Computed values

Task: estimate the optB88-vdW//r2SCAN+rVV10 result for the reaction [C3H6Cl2Si]H* + RuO4 → [C3H6Cl2Si]ORuO2(OH)* at a full inhibitor layer of trichloro(propyl)silane (bound by Si(nPr)Cl3 → SiC3H7Cl2* + Cl*; 2.0 per nm²) on bare Cu(111) slab (cell footprint 1.48 nm²) (remark: not checked against measurements; an unconfirmed saddle).
Answer: saddle-point energy relative to the isolated reactants 0.49 eV and activation barrier relative to the adsorbed state 1.18 eV

Task: estimate the DD-RSH-CAM result for ruthenium substituting for aluminum in rhombohedral lanthanum aluminate.
Answer: zero-phonon line (ZPL) for hole capture at q = 0 3.20 eV, reorganisation energy λ for hole capture by a centre of charge 0 0.99 eV, average phonon energy for hole capture in charge state 0 81 meV, lower bound on the Huang–Rhys factor S for hole capture in charge state 0 12.2, crossing-point barrier for nonradiative multiphonon hole capture by the center in charge state 0 1.23 eV and PL band maximum ħω_max for radiative capture of a VBM hole in charge state 0 2.21 eV